Task: estimate the harmonic transition-state theory on RPBE//rev-vdW-DF2 result for *SiH2I2 → *SiH2I + *I on TaSi2(10-12) (Si-terminated) (remark: the surface itself rearranges; it probably has a faster way to split).
Answer: log10(k_rev/s⁻¹) at 300 °C, per site at unit coverages 6.2